DFT results

Crystal; Symmetry; Case; Functional; Remark; Result
amorphous In-Ga-Zn-O (In:Ga:Zn = 5:1:6); -; In atom (bonded to 6 O at 2.13 to 2.21 Å), defect-free, quenched sample 6; HSE06 on r²SCAN geometries; "such values missed their lab check, which had only other elements; a learned potential made the glass"; ¹¹⁵In nuclear quadrupole coupling constant (C_Q) 127 MHz
the reactant complex of the gas-phase abstraction Ru(CH2CHCHCH2)(PhEt) + F → Ru(cyclo[C(CHCH3)CHCHCHCHCH])(CH2CHCHCH2) + HF; -; "doublet; PhEt: ethylbenzene"; r²SCAN-D4//ωB97X-D3(BJ); not checked against measurements; H_rel (298 K, separated reactants as zero) -259.9 kJ mol⁻¹
tetragonal (P42/nmc) Hf0.5Zr0.5O2 with Er on 6.25% of the cation sites and compensating vacancies on 1.56% of the O sites; -; clamped to the polar phase's (001) plane at -2% biaxial strain, in its own lowest orientation, one quasi-random Hf15Zr15Er2O63 cell; r²SCAN+rVV10; this method missed its lab check; ΔE relative to the polar Pca2_1 film 10.1 meV per formula unit
elementary step Si2Cl6* → SiCl2SiCl3* + Cl* on CoSi(100) (Co/Si termination, CH2CHCH2 precoverage 2.6 nm⁻²); -; 1.17 nm² cell; RPBE//rev-vdW-DF2; -; "apparent activation energy relative to the gas-phase reactant 1.00 eV; ΔETS relative to the clean surface (gas-phase reference for both) 0.77 eV"
beta-Ga2O3; C2/m; Fe on Ga's site next to Li on Ga's site, charge -2, spin 5/2, on the Ga site with 6 O at a mean 2.00 Å and the Ga site with 6 O at a mean 2.00 Å, about C1 symmetry, nucleus: O with 2 Ga at 1.82 to 1.92 Å and 1 Fe at 2.03 Å, 2.03 Å from the atom with the most spin; r²SCAN on HSE06 geometries; -; "electric quadrupole interaction constant eQV_zz/h of O-17 4.28 MHz; ∫(ρ↑ − ρ↓) dV over the atom's Voronoi cell 0.111 electrons"
amorphous In-Ga-Zn oxide (In:Ga:Zn = 3:1:1); -; "O atom (bonded to 1 In and 3 Zn; 2.96 Å from the defect) at an O vacancy with one H 3.6 Å away (charge -1; as H on metal; the missing O was bonded to 2 In and 1 Zn; the metals nearest to the vacant site are In at 1.6 Å, In at 2.1 Å, In at 2.2 Å, Zn at 2.6 Å and Zn at 3.1 Å)"; r2SCAN meta-GGA; "not checked against measurements; a learned potential made the glass; it may ionize in a larger cell; metals trap two of the electrons, and in HSE06 such forms are almost never as stable as charge +1; without the cell's charged background, about 0.2 eV higher per unit of positive charge; with the core hole its sign may differ"; "O 1s BE shift (initial state only) vs. mean O BE of the defect-free film 0.28 eV; initial-state O 1s core-level binding energy shift relative to the same atom in the defect-free structure 0.33 eV"
Ru-for-Hf substitution in amorphous Hf41Si11N48; -; mean over sites; RPBE on r²SCAN geometries; "not checked against measurements; a learned potential made the glass; some hops don't start from their lowest state; sites were chosen for an easy hop of the host's atom"; attractive interaction energy with a neighbouring Hf vacancy (negative if repulsive) -0.68 eV
Ru(0001), with a full layer of H in fcc hollows; -; "Hf atom (in C16H41HfN4, which has no bond to the surface; bonded to 4 N) of reacted Hf(NEt2)4 (turned into C16H41HfN4 (with H from the slab, with no bond to the surface)), coverage 0.63 per nm²"; r²SCAN ΔSCF on r²SCAN+rVV10 geometries; "not checked against measurements; other products may be lower; less sure for a transition metal in a compound"; initial-state part of the Hf 4f7/2 shift (relative to Hf bonded to 4 N in gaseous Hf(NEt2)4, after adding the adsorbate-free surface's work function) 2.65 eV
ordered Hf0.5Zr0.5O2; Pc; substitutional Co on the Hf site (Co_Hf), polar orthorhombic phase, Hf and Zr in alternate (001) planes, charge +1, spin 1, about C1 symmetry, nucleus: Co with 6 O at 1.85 to 1.95 Å, part of the defect and with the most spin; HSE06 hybrid DFT; "not checked against measurements; a lower, rearranged state exists; the ground state is unsure"; "quadrupolar coupling constant CQ of ⁵⁹Co -121 MHz; asymmetry parameter η 0.41"
GaP; -; Te–vacancy defect pair (Te_P–v_Ga), in its lowest form at each charge; r2SCAN meta-GGA; not checked against measurements; "charge-state transition level (2−/1−) referenced to the VBM 0.64 eV; dε(-1/-2)/dP, referenced to the VBM -9 meV/GPa; pressure coefficient of EC − ε(-1/-2) -10 meV/GPa"
m-ZrO2; -; substitutional Ni on the Zr site (Ni_Zr), charge -1, spin 1/2, about C1 symmetry, nucleus: O with 1 Ni at 2.00 Å and 3 Zr at 2.18 to 2.30 Å, 2.0 Å from the atom with the most spin; HSE06 hybrid DFT; -; "smallest-magnitude principal value of the ¹⁷O hyperfine tensor -7.83 MHz; ¹⁷O A-tensor eigenvalue of intermediate magnitude 9.10 MHz; ¹⁷O principal hyperfine coupling constant (largest in magnitude) -9.60 MHz; core-polarisation term of the isotropic ¹⁷O HFCC -5.65 MHz"
ZrSiO4; I41/amd; F on O's site next to a vacancy of Si, charge -3, atom: O with 2 Zr at 1.93 to 1.99 Å, 1.8 Å from the defect; HSE06 ΔSCF on r²SCAN geometries; such values missed their lab check; EB(O 1s) − EB(O 1s, perfect crystal) -2.92 eV
MoO3 adsorbed on Mo(111); -; 1.2 nm² cell; optB88-vdW//rev-vdW-DF2; "not checked against measurements; at best metastable in rev-vdW-DF2"; integral adsorption energy per adsorbate at 5.0 nm⁻² (negative if bound) -6.07 eV
4H-SiC; P6_3mc; substitutional vanadium on the Si site complexed with a native C interstitial, 4H polytype, charge +2, spin 1/2, on the quasi-cubic site of Si, about Cs symmetry, nucleus: Si with 4 C at 1.86 to 1.92 Å, 3.55 Å from the atom with the most spin, mean of 2 alike; HSE06 hybrid DFT; the isotropic part lacks core polarization; "²⁹Si principal hyperfine coupling constant (smallest in magnitude) -49.1 MHz; median-magnitude eigenvalue of A(²⁹Si) -49.2 MHz; ²⁹Si HF tensor principal value Aii (largest in magnitude) -67.6 MHz"
Σ43 (335)[1-10] symmetric tilt grain boundary in fcc Cu; -; pulled along its normal at 0 K with the lateral lattice held, 44-site bicrystal 2.5 Å across at its narrowest with boundaries 12 Å apart, 450 eV cutoff; RPBE; "not checked against measurements; the cell's two boundaries interact; usually a few % past an instability"; ideal tensile strength σ_max (peak normal stress) 13.6 GPa
gas-phase protolysis Ru(CH2CHCH2)2(cod) + HCl → Ru(CH2CHCH2)(cod)Cl + CH3CHCH2; -; cod: 1,5-cyclooctadiene; transition-state theory with Eckart tunneling on ωB97M-V//ωB97X-D3(BJ); this method missed its lab check on rates; "log10 of the reaction efficiency k/k_coll at 100 °C in the high-pressure limit -12.9; log10 of the reaction efficiency k/k_coll at 200 °C in the high-pressure limit -10.9; log10 of the reaction efficiency k/k_coll at 300 °C in the high-pressure limit -9.7; log10 of the reaction efficiency k/k_coll at 400 °C in the high-pressure limit -8.8"
fluorinated bixbyite In2O3(111), with 10.1 F per nm²; -; recoil ejection of InF from the surface, kick along the outward normal to the group InF as a whole with ligands that it shared with its neighbours, which has 2 In-O, 3 In-F and 1 F-In bonds to the surface and whose In lies 1.32 Å below the highest atom, 1.78 nm² cell at 0 K; r2SCAN meta-GGA; -; "average QTAIM charge of the F atoms directly bonded to it before the impulse -0.75 e; average QTAIM charge of the In atoms directly bonded to it before the impulse 2.02 e; average QTAIM charge of the O atoms directly bonded to it before the impulse -1.25 e"
transition structure for formation of WH3Br2 and AlH2Br via gas-phase ligand exchange of WH2Br3 with AlH3; -; doublet path; ωB97X-D3(BJ); -; "Al-Br distance (forming bond) 2.86 Å; MBO(Al···Br) for the bond being formed 0.24"
(101) surface of α-cristobalite SiO2 with 4.9 Q³ silanols/nm²; -; "band of the bend of OH bonded to Si (mixed with the Si-O stretch of OH bonded to Si; motion of the slab's own bonds; the lower in wavenumber of 2 such; 4 modes per cell) at the reacting site after the step O-MoOCl3* + H2O → O-MoOCl2(OH)* + HCl (earlier: MoOCl4 binds at O-H and loses Cl as HCl), 1.6 nm² cell"; DFT (PBEsol); "such values missed their lab check in r2SCAN+rVV10; the product may have lower forms"; intensity-weighted band centre (harmonic) 973 1/cm
the gas-phase dissociative ionization e⁻ + Hf(SiCl3)(NMe2)3 → Hf(NMe2)3⁺ + SiCl3 + 2 e⁻; -; -; r²SCAN-D4//ωB97X-D3(BJ); not checked against measurements; Eth (thermochemical, 0 K) 8.58 eV
vacancy-compensated Zn-doped Pca2₁ Hf0.5Zr0.5O2, Zn on 3.12% of cation sites and vacancies on 1.56% of O sites; -; (001) film at +2% biaxial strain, one quasi-random Zr16Hf15ZnO63 cell, uniform polarization reversal with oxygen crossing the cation planes, through Pbcm; r²SCAN+rVV10; "this method missed its lab check; real films switch at far lower fields"; "intrinsic coercive field from max. dE/dP along the path, forward switching 14.8 MV/cm; intrinsic coercive field from max. dE/dP along the path, backward switching 14.8 MV/cm"
SiH2CH3 adsorbed on a silicon-terminated NbSi2(10-12) slab precovered with 5.2 iodine atoms per nm²; -; 1.53 nm² cell; rev-vdW-DF2; "this method missed its lab check on clean surfaces; the layer rearranges into a higher form than its reference, and a lower one may exist"; "energy of formation from CH4(g), SiH4(g) and H2(g) -0.43 eV; change in E_ads with respect to the pristine surface (positive = less strongly bound) 0.43 eV"
gas-phase dissociative ionization e⁻ + MoO2H(iPr-amd) → Mo(O)H(iPr-amd)⁺ + O + 2 e⁻; -; iPr-amd: N,N'-diisopropylacetamidinato; PBE0-D3(BJ)//ωB97X-D3(BJ); not checked against measurements; Eth (thermochemical, 0 K) 12.57 eV
diffusion of the Al self-interstitial along the coincidence interface of NiAl(110) with N-terminated wurtzite AlN(000-1); -; matched at 8:11 surface cells, rotated by 12.4°, AlN strained by 3.7% and -2.7%; r2SCAN meta-GGA; "this method missed its lab check; an idealized interface; the defect's lowest form includes an antisite, and might come apart"; E_seg relative to the same defect in bulk NiAl (negative = bound) -5.29 eV